Crystal  Symmetry  Functional  net spin moment [μ_B/atom]
Sc2Ge  I4/mmm  r2SCAN meta-GGA  0.15
In9C20F18  P1  r²SCAN+rVV10  0.00
Ca4SnO5  P2/m  r2SCAN meta-GGA  0.00
MoSrSiO₆  C2/m  r2SCAN meta-GGA  0.00